Simulation summary

With r2SCAN+SOC, we obtain for electron carriers in Ca4PdO6 [R-3c] a thermoelectric power (TEP) at 900 K with doping of 1e+18 per cubic centimetre of -830 μV K⁻¹, a thermoelectric power (TEP) at 900 K with doping of 1e+19 per cubic centimetre of -632 μV K⁻¹, a thermoelectric power (TEP) at 900 K with doping of 1e+20 per cubic centimetre of -434 μV K⁻¹ and a thermoelectric power (TEP) at 900 K with doping of 1e+21 per cubic centimetre of -237 μV K⁻¹. Calculations on p-type transport in CaIr2P2 [P3221] with HSE06+SOC yield a thermoelectric power (TEP) at 900 K with doping of 1e+18 per cubic centimetre of -55 μV K⁻¹, a thermoelectric power (TEP) at 900 K with doping of 1e+19 per cubic centimetre of 81 μV K⁻¹, a thermoelectric power (TEP) at 900 K with doping of 1e+20 per cubic centimetre of 326 μV K⁻¹ and a thermoelectric power (TEP) at 900 K with doping of 1e+21 per cubic centimetre of 161 μV K⁻¹. Calculations on holes in Zn2Sn2As3P [C2] with r2SCAN+SOC (remark: The undoped crystal's own electrons and holes change the coefficient by 10 μV/K or more up to 10¹⁸ per cm³ at 600 K and up to 10¹⁹ at 900 K, and the second set's often at heavier doping and lower temperature too. Those values hang on the gap, and on giving electrons and holes the same relaxation time. r2SCAN usually makes a gap too narrow. HSE06 gives these bands a gap of 0.95 eV) yield a thermoelectric power (TEP) at 900 K with doping of 1e+18 per cubic centimetre of 148 μV K⁻¹, a thermoelectric power (TEP) at 900 K with doping of 1e+19 per cubic centimetre of 425 μV K⁻¹, a thermoelectric power (TEP) at 900 K with doping of 1e+20 per cubic centimetre of 251 μV K⁻¹ and a thermoelectric power (TEP) at 900 K with doping of 1e+21 per cubic centimetre of 107 μV K⁻¹. With r2SCAN+SOC, we obtain for p-type transport in Ag2HfTeO6 [R3] (remark: The undoped crystal's own electrons and holes change the coefficient by 10 μV/K or more up to 10¹⁹ per cm³ at 900 K, and the second set's often at heavier doping and lower temperature too. Those values, of which some even have their sign reversed, hang on the gap, and on giving electrons and holes the same relaxation time. r2SCAN usually makes a gap too narrow. HSE06 gives these bands a gap of 2.31 eV) a thermoelectric power (TEP) at 900 K with doping of 1e+18 per cubic centimetre of -12 μV K⁻¹, a thermoelectric power (TEP) at 900 K with doping of 1e+19 per cubic centimetre of 640 μV K⁻¹, a thermoelectric power (TEP) at 900 K with doping of 1e+20 per cubic centimetre of 462 μV K⁻¹ and a thermoelectric power (TEP) at 900 K with doping of 1e+21 per cubic centimetre of 263 μV K⁻¹. Calculations on holes in Ba5Nb2O9(O2) [C2/c] with r2SCAN+SOC yield a thermoelectric power (TEP) at 900 K with doping of 1e+18 per cubic centimetre of 726 μV K⁻¹, a thermoelectric power (TEP) at 900 K with doping of 1e+19 per cubic centimetre of 528 μV K⁻¹, a thermoelectric power (TEP) at 900 K with doping of 1e+20 per cubic centimetre of 329 μV K⁻¹ and a thermoelectric power (TEP) at 900 K with doping of 1e+21 per cubic centimetre of 122 μV K⁻¹. Calculations on electrons in NiHg4 [Im-3m] with r2SCAN+SOC (remark: The undoped crystal's own electrons and holes change the coefficient by 10 μV/K or more up to 10²¹ per cm³ at 300 K, up to 10²¹ at 600 K and up to 10²¹ at 900 K, and the second set's often at heavier doping and lower temperature too. Those values, of which some even have their sign reversed, hang on the overlap, and on giving electrons and holes the same relaxation time) yield a thermoelectric power (TEP) at 900 K with doping of 1e+18 per cubic centimetre of 5 μV K⁻¹, a thermoelectric power (TEP) at 900 K with doping of 1e+19 per cubic centimetre of 5 μV K⁻¹, a thermoelectric power (TEP) at 900 K with doping of 1e+20 per cubic centimetre of 5 μV K⁻¹ and a thermoelectric power (TEP) at 900 K with doping of 1e+21 per cubic centimetre of 3 μV K⁻¹. With r2SCAN+SOC, we obtain for p-type transport in Sr6Se5S [C2/m] a thermoelectric power (TEP) at 900 K with doping of 1e+18 per cubic centimetre of 669 μV K⁻¹, a thermoelectric power (TEP) at 900 K with doping of 1e+19 per cubic centimetre of 472 μV K⁻¹, a thermoelectric power (TEP) at 900 K with doping of 1e+20 per cubic centimetre of 278 μV K⁻¹ and a thermoelectric power (TEP) at 900 K with doping of 1e+21 per cubic centimetre of 119 μV K⁻¹. With HSE06 hybrid DFT, we obtain for electrons in Er3AlC [Pm-3m] a thermoelectric power (TEP) at 900 K with doping of 1e+18 per cubic centimetre of -26 μV K⁻¹, a thermoelectric power (TEP) at 900 K with doping of 1e+19 per cubic centimetre of -27 μV K⁻¹, a thermoelectric power (TEP) at 900 K with doping of 1e+20 per cubic centimetre of -37 μV K⁻¹ and a thermoelectric power (TEP) at 900 K with doping of 1e+21 per cubic centimetre of -62 μV K⁻¹. Calculations on electron carriers in ScAlWO6 [P-31c] with HSE06+SOC yield a thermoelectric power (TEP) at 900 K with doping of 1e+18 per cubic centimetre of -772 μV K⁻¹, a thermoelectric power (TEP) at 900 K with doping of 1e+19 per cubic centimetre of -573 μV K⁻¹, a thermoelectric power (TEP) at 900 K with doping of 1e+20 per cubic centimetre of -376 μV K⁻¹ and a thermoelectric power (TEP) at 900 K with doping of 1e+21 per cubic centimetre of -182 μV K⁻¹. Calculations on electron carriers in Zr2Pd2AlBi [I-42d] with r2SCAN+SOC (remark: The undoped crystal's own electrons and holes change the coefficient by 10 μV/K or more up to 10¹⁸ per cm³ at 600 K and up to 10¹⁹ at 900 K, and the second set's often at heavier doping and lower temperature too. Those values hang on the gap, and on giving electrons and holes the same relaxation time. HSE06 gives these bands a gap of 0.68 eV) yield a thermoelectric power (TEP) at 900 K with doping of 1e+18 per cubic centimetre of -221 μV K⁻¹, a thermoelectric power (TEP) at 900 K with doping of 1e+19 per cubic centimetre of -315 μV K⁻¹, a thermoelectric power (TEP) at 900 K with doping of 1e+20 per cubic centimetre of -299 μV K⁻¹ and a thermoelectric power (TEP) at 900 K with doping of 1e+21 per cubic centimetre of -132 μV K⁻¹. Calculations on p-type transport in Na2PdP2O7 [C2/c] with HSE06+SOC (remark: The holes are so heavy that they may hop rather than move in bands, which the calculation assumes) yield a thermoelectric power (TEP) at 900 K with doping of 1e+18 per cubic centimetre of 813 μV K⁻¹, a thermoelectric power (TEP) at 900 K with doping of 1e+19 per cubic centimetre of 615 μV K⁻¹, a thermoelectric power (TEP) at 900 K with doping of 1e+20 per cubic centimetre of 416 μV K⁻¹ and a thermoelectric power (TEP) at 900 K with doping of 1e+21 per cubic centimetre of 215 μV K⁻¹. With r2SCAN+SOC, we obtain for p-type transport in BaSr2(PO4)2 [R-3m] a thermoelectric power (TEP) at 900 K with doping of 1e+18 per cubic centimetre of 867 μV K⁻¹, a thermoelectric power (TEP) at 900 K with doping of 1e+19 per cubic centimetre of 669 μV K⁻¹, a thermoelectric power (TEP) at 900 K with doping of 1e+20 per cubic centimetre of 470 μV K⁻¹ and a thermoelectric power (TEP) at 900 K with doping of 1e+21 per cubic centimetre of 271 μV K⁻¹. Calculations on electrons in Ag2HgGeTe4 [I-4] with HSE06+SOC yield a thermoelectric power (TEP) at 900 K with doping of 1e+18 per cubic centimetre of -171 μV K⁻¹, a thermoelectric power (TEP) at 900 K with doping of 1e+19 per cubic centimetre of -193 μV K⁻¹ and a thermoelectric power (TEP) at 900 K with doping of 1e+20 per cubic centimetre of -142 μV K⁻¹. With HSE06+SOC, we obtain for electrons in Ba3CaO4 [Amm2] a thermoelectric power (TEP) at 900 K with doping of 1e+18 per cubic centimetre of -657 μV K⁻¹, a thermoelectric power (TEP) at 900 K with doping of 1e+19 per cubic centimetre of -460 μV K⁻¹, a thermoelectric power (TEP) at 900 K with doping of 1e+20 per cubic centimetre of -272 μV K⁻¹ and a thermoelectric power (TEP) at 900 K with doping of 1e+21 per cubic centimetre of -124 μV K⁻¹. With r2SCAN+SOC, we obtain for electron carriers in PbTi4(PO4)6 [R-3] (remark: The electrons are so heavy that they may hop rather than move in bands, which the calculation assumes) a thermoelectric power (TEP) at 900 K with doping of 1e+18 per cubic centimetre of -900 μV K⁻¹, a thermoelectric power (TEP) at 900 K with doping of 1e+19 per cubic centimetre of -701 μV K⁻¹, a thermoelectric power (TEP) at 900 K with doping of 1e+20 per cubic centimetre of -503 μV K⁻¹ and a thermoelectric power (TEP) at 900 K with doping of 1e+21 per cubic centimetre of -304 μV K⁻¹. Calculations on p-type transport in Ag2Zn3F8 [C2/m] with r2SCAN+SOC (remark: The holes are so heavy that they may hop rather than move in bands, which the calculation assumes) yield a thermoelectric power (TEP) at 900 K with doping of 1e+18 per cubic centimetre of 858 μV K⁻¹, a thermoelectric power (TEP) at 900 K with doping of 1e+19 per cubic centimetre of 660 μV K⁻¹, a thermoelectric power (TEP) at 900 K with doping of 1e+20 per cubic centimetre of 461 μV K⁻¹ and a thermoelectric power (TEP) at 900 K with doping of 1e+21 per cubic centimetre of 262 μV K⁻¹. Calculations on electron carriers in ordered GeTe0.5Se0.5 [Pm] with r2SCAN+SOC (remark: The undoped crystal's own electrons and holes change the coefficient by 10 μV/K or more up to 10¹⁸ per cm³ at 300 K, up to 10¹⁹ at 600 K and up to 10²⁰ at 900 K, and the second set's often at heavier doping and lower temperature too. Those values, of which some even have their sign reversed, hang on the gap, and on giving electrons and holes the same relaxation time. r2SCAN usually makes a gap too narrow. HSE06 gives these bands a gap of 0.11 eV) yield a thermoelectric power (TEP) at 900 K with doping of 1e+18 per cubic centimetre of 47 μV K⁻¹, a thermoelectric power (TEP) at 900 K with doping of 1e+19 per cubic centimetre of 6 μV K⁻¹, a thermoelectric power (TEP) at 900 K with doping of 1e+20 per cubic centimetre of -159 μV K⁻¹ and a thermoelectric power (TEP) at 900 K with doping of 1e+21 per cubic centimetre of -106 μV K⁻¹. With HSE06+SOC, we obtain for p-type transport in BaSn2O3 [Imma] a thermoelectric power (TEP) at 900 K with doping of 1e+18 per cubic centimetre of 625 μV K⁻¹, a thermoelectric power (TEP) at 900 K with doping of 1e+19 per cubic centimetre of 430 μV K⁻¹, a thermoelectric power (TEP) at 900 K with doping of 1e+20 per cubic centimetre of 237 μV K⁻¹ and a thermoelectric power (TEP) at 900 K with doping of 1e+21 per cubic centimetre of 71 μV K⁻¹. With r2SCAN+SOC, we obtain for holes in Ba2CaMoO6 [Fm-3m] a thermoelectric power (TEP) at 900 K with doping of 1e+18 per cubic centimetre of 858 μV K⁻¹, a thermoelectric power (TEP) at 900 K with doping of 1e+19 per cubic centimetre of 660 μV K⁻¹, a thermoelectric power (TEP) at 900 K with doping of 1e+20 per cubic centimetre of 462 μV K⁻¹ and a thermoelectric power (TEP) at 900 K with doping of 1e+21 per cubic centimetre of 263 μV K⁻¹. Calculations on p-type transport in Ca4SiN4 [P21/c] with r2SCAN+SOC (remark: The holes are so heavy that they may hop rather than move in bands, which the calculation assumes) yield a thermoelectric power (TEP) at 900 K with doping of 1e+18 per cubic centimetre of 806 μV K⁻¹, a thermoelectric power (TEP) at 900 K with doping of 1e+19 per cubic centimetre of 608 μV K⁻¹, a thermoelectric power (TEP) at 900 K with doping of 1e+20 per cubic centimetre of 410 μV K⁻¹ and a thermoelectric power (TEP) at 900 K with doping of 1e+21 per cubic centimetre of 213 μV K⁻¹. Calculations on p-type transport in KNbS2 [P63/mmc] with r2SCAN+SOC (remark: The undoped crystal's own electrons and holes change the coefficient by 10 μV/K or more up to 10¹⁸ per cm³ at 900 K, and the second set's often at heavier doping and lower temperature too. Those values hang on the gap, and on giving electrons and holes the same relaxation time. r2SCAN usually makes a gap too narrow. HSE06 gives these bands a gap of 1.29 eV) yield a thermoelectric power (TEP) at 900 K with doping of 1e+18 per cubic centimetre of 411 μV K⁻¹, a thermoelectric power (TEP) at 900 K with doping of 1e+19 per cubic centimetre of 377 μV K⁻¹, a thermoelectric power (TEP) at 900 K with doping of 1e+20 per cubic centimetre of 202 μV K⁻¹ and a thermoelectric power (TEP) at 900 K with doping of 1e+21 per cubic centimetre of 115 μV K⁻¹. With r2SCAN+SOC, we obtain for electrons in AlSiP [R3m] a thermoelectric power (TEP) at 900 K with doping of 1e+18 per cubic centimetre of -695 μV K⁻¹, a thermoelectric power (TEP) at 900 K with doping of 1e+19 per cubic centimetre of -498 μV K⁻¹, a thermoelectric power (TEP) at 900 K with doping of 1e+20 per cubic centimetre of -302 μV K⁻¹ and a thermoelectric power (TEP) at 900 K with doping of 1e+21 per cubic centimetre of -116 μV K⁻¹. Calculations on p-type transport in UO2(SeO3) [P21/m] with r2SCAN+SOC yield a thermoelectric power (TEP) at 900 K with doping of 1e+18 per cubic centimetre of 782 μV K⁻¹, a thermoelectric power (TEP) at 900 K with doping of 1e+19 per cubic centimetre of 584 μV K⁻¹, a thermoelectric power (TEP) at 900 K with doping of 1e+20 per cubic centimetre of 386 μV K⁻¹ and a thermoelectric power (TEP) at 900 K with doping of 1e+21 per cubic centimetre of 194 μV K⁻¹. Calculations on electron carriers in La2Ti2SiO9 [C2/m] with r2SCAN+SOC yield a thermoelectric power (TEP) at 900 K with doping of 1e+18 per cubic centimetre of -733 μV K⁻¹, a thermoelectric power (TEP) at 900 K with doping of 1e+19 per cubic centimetre of -535 μV K⁻¹, a thermoelectric power (TEP) at 900 K with doping of 1e+20 per cubic centimetre of -335 μV K⁻¹ and a thermoelectric power (TEP) at 900 K with doping of 1e+21 per cubic centimetre of -126 μV K⁻¹.